When ordered Mg0.5Zn0.5Se0.5Te0.5 (space group R3m) is calculated with DFT (PBEsol), the crystal density is 5.627 g/cc, the average distance from each atom to its closest neighbor is 2.732 angstrom, the a is 3.937 angstrom, the unit cell dimension c is 19.54 angstrom and the ⟨d⟩ from the Mg site to its 6 NNs is 2.842 angstrom.